DFT results

CH3OH on the hfac-covered Ru(0001) surface (1.3 hfac nm⁻²) (1.59 nm² cell, hfac: hexafluoroacetylacetonate) was studied in rev-vdW-DF2 (remark: this method missed its lab check on clean surfaces; the clean surface's cell may differ in width), where its change in adsorption energy from the clean surface (positive if weaker) equals -0.43 eV.

CHOH coadsorbed with EtCp on Rh(111) (EtCp preadsorbed at 1.9 nm⁻²) (1.57 nm² of surface per periodic cell) was studied in rev-vdW-DF2 (remark: this method missed its lab check on clean surfaces; the clean surface's cell may differ in width), where its change in adsorption energy from the clean surface (positive if weaker) equals 0.06 eV.

N2H4 adsorbed on Mo(321) precovered with 1.2 C6H6 per nm² (1.67 nm² cell) was studied in r²SCAN+rVV10//rev-vdW-DF2 (remark: the same calculation in rev-vdW-DF2 missed its lab check on clean surfaces; the clean surface's cell may differ in width), where its change in adsorption energy from the clean surface (positive if weaker) equals 0.17 eV.